When 2H-SiC (B4-type starting model) is calculated with r2SCAN meta-GGA (remark: doubtful: it includes the strain energy of another functional's geometry), the total energy with respect to the P3m1 structure is 2.94 meV/atom.